Computed values

At the HISS level, a Ge dangling bond (backed by three O) with P in place of the Ge near the interface of GeO2 on Ge(001) (3.6 Å from interface 2 on the amorphous GeO2 side) (remark: one site in one model; shallow levels aren't counted) shows a single stable charge state over the full range of EF in the Ge gap of 0.00 e.